Calculated properties

When the gas-phase ion-pair formation e⁻ + BH(OiPr) → B(OiPr)⁺ + H⁻ + e⁻ is calculated with r2SCAN-D4//ωB97X-D3(BJ) (remark: not checked against measurements), the thermodynamic threshold (T = 0 K) is 10.18 eV.
When the gas-phase dissociative electron attachment e⁻ + TeH(NMe2) → TeH + NMe2⁻ is calculated with r2SCAN-D4//ωB97X-D3(BJ) (remark: not checked against measurements), the thermodynamic threshold (T = 0 K) is 1.04 eV.
We ran PBE0-D3(BJ)//ωB97X-D3(BJ) on the gas-phase DI process e⁻ + AlH2(CF3) → 2e⁻ + AlH2⁺ + CF3 (remark: not checked against measurements) and found that its thermodynamic threshold (T = 0 K) is 10.37 eV.
We ran ωB97M-V//ωB97X-D3(BJ) on the electron-induced loss of a singly charged bromine cation from gas-phase NHBr2 leaving neutral NHBr and 2 free electrons (remark: not checked against measurements) and found that its thermodynamic threshold (T = 0 K) is 13.29 eV.
When the gas-phase dissociative electron attachment e⁻ + BCl2Br → BClBr⁻ + Cl is calculated with B2GP-PLYP-D3(BJ)//ωB97X-D3(BJ) (remark: not checked against measurements), the thermodynamic threshold (T = 0 K) is 3.61 eV.
We ran r2SCAN-D4//ωB97X-D3(BJ) on the gas-phase dissociative ionization e⁻ + Ir(C5Me5)(cod) → Ir(C5Me5) + cod⁺ + 2 e⁻ (cod: 1,5-cyclooctadiene) (remark: not checked against measurements; a ground state's spin is unsure) and found that its thermodynamic threshold (T = 0 K) is 13.36 eV.
When the gas-phase dissociative ionization e⁻ + SiF3(SMe) → SiF2(SMe) + F⁺ + 2 e⁻ is calculated with CCSD(T)//ωB97X-D3(BJ) (remark: not checked against measurements), the thermodynamic threshold (T = 0 K) is 24.25 eV.
We ran B2GP-PLYP-D3(BJ)//ωB97X-D3(BJ) on the gas-phase ion-pair formation e⁻ + BMe2(NCO) → BMe2⁺ + NCO⁻ + e⁻ (remark: not checked against measurements) and found that its thermodynamic threshold (T = 0 K) is 8.33 eV.